DFT results

At the r2SCAN level, PbZn(BO3)2 (P21/c) shows an elastic shear modulus of 62 GPa and a Young's modulus E of 164 GPa.

According to r2SCAN, Zr16Cd5Ga5N8 (R3m, No. 160) has an elastic shear modulus of 80 GPa and a Young's modulus E of 200 GPa.